First-principles data

Q: What does rev-vdW-DF2 give for Rh_6 on Si(111):CH$_{3}$, one CH$_{3}$ per outermost Si atom (minimum-energy configuration found, non-reacted with the surface) (remark: the same calculation in r2SCAN+rVV10 missed its lab check; may include a change of the surface itself; rests on an intact structure that is metastable against reacting with the surface)?
A: The energy per atom relative to the bulk metal is 2.57 eV, the binding energy per atom against free atoms (positive if bound) is 3.54 eV, the energy to split into adsorbed clusters of 4 and 2 atoms is 4.01 eV and the energy to split into adsorbed clusters of 3 and 3 atoms is 4.27 eV.